Calculated properties

Q: What does HSE06 give for RbScTiO4 in No. 107?
A: The theoretical minimum direct energy gap is 3.866 eV.

Task: estimate the HSE06 result for HgGaSSe in No. 187 (on the lattice of InGaSSe).
Answer: theoretical minimum direct energy gap 1.057 eV

Task: estimate the HSE06@PBE result for ZrSiC2 in No. 156.
Answer: theoretical minimum direct energy gap 1.041 eV

Task: estimate the HSE06 result for CaLi2ZrS4 in No. 7.
Answer: theoretical minimum direct energy gap 2.677 eV

Task: estimate the PBEsol result for NaLiS2 in P3m1.
Answer: theoretical minimum direct energy gap 1.109 eV

Q: What does HSE06 give for HgCd2S2Se in No. 156 (on the lattice of HgZn2S2Se)?
A: The theoretical minimum direct energy gap is 1.425 eV.

Task: estimate the PBEsol result for MgCdSn2O6 in R3 (-1% biaxial strain in the (0001) plane).
Answer: theoretical minimum direct energy gap 1.887 eV

Q: What does GLLB-SC give for GaAlN2 in No. 156 (-1% biaxial strain in the (0001) plane)?
A: The theoretical minimum direct energy gap is 4.182 eV.

Q: What does PBEsol give for Cd3MgTe2Se2 in No. 6?
A: The theoretical minimum direct energy gap is 0.415 eV.

Task: estimate the PBEsol result for LaCN2Cl in P21/m (+4.5% biaxial strain in the (001) plane).
Answer: theoretical minimum direct energy gap 3.308 eV

Q: What does HSE06@PBE give for Sn4Se5S3 in No. 8 (-1% biaxial strain in the (010) plane)?
A: The theoretical minimum direct energy gap is 1.147 eV.

Q: What does HSE06@PBE give for Sr2HfPbO6 in No. 12?
A: The theoretical minimum direct energy gap is 3.963 eV.